We ran r2SCAN+rVV10 on TiHfCCl2 in No. 156 and found that its magnetic moment is 0.00 μB/atom.

When Al3CoLi2 in No. 164 is calculated with r2SCAN meta-GGA, the magnetic moment is 0.00 μB/atom.